compound & space group & method & calculated band gap [eV] \\
\hline
CaAlO(BO3) & Ccc2 & HSE06 & 6.55 \\
CaHgO2 & R-3m & an optimally tuned hybrid with spin-orbit coupling & 4.54 \\
ordered AgInTe0.5S1.5 & C2 & DD-r2SCANH with spin-orbit coupling & 1.49 \\
Gd2USe5 & Pnma & HSE06 & 1.56 \\
CrSn7O16 & R-3 & r2SCANh & 1.54 \\
Tl3TaSe4 & I-43m & HSE06 & 2.78 \\
Hf3GeO8 & I-42m & HSE06 & 6.39 \\
ScFeGe & P-62m & r2SCAN & 0.00 \\